According to MACE-MPA-0 (machine-learned potential), Ac$_4$Cu$_4$O$_4$SeS$_3$ (I4mm, no. 107) has a Voigt–Reuss–Hill shear modulus of 33.91 GPa, a polycrystalline Young's modulus (Hill) of 87.59 GPa, a highest Γ-point phonon frequency of the simulation cell of 474.4 1/cm, a formation energy referenced to the P4/nmm phases of AcCuOS and AcCuOSe of -1.779 meV atom⁻¹, a Voigt-Reuss-Hill Poisson ratio ν$_{VRH}$ of 0.292 and a longitudinal sound velocity v$_l$ (polycrystalline) of 3.887 km/s.
According to r2SCAN+D4, a gallium-on-zinc substitution (site 2 of 3) in BaZn$_5$ (Cmcm, no. 63) (substitution level 1/20) has an energy of substitution of -0.22 eV.
At the r2SCAN meta-GGA level, AgGa$_3$Al (P6$_3$mc, no. 186) (remark: doubtful) shows a DOS near E$_F$ (about ±0.4 eV) of 0.309 states/eV per atom.
According to r2SCAN+SOC, the (001) facet of CrRu$_2$ (C2/m, no. 12) (slab thickness = 6.0 Å) (remark: doubtful) has a DOS near E$_F$ (about ±0.2 eV) of 1.087 states/eV per atom, a highest spin magnetic moment among all atomic sites of 2.925 μ_B and a magnitude of the largest atomic orbital magnetic moment of 0.028 μ_B.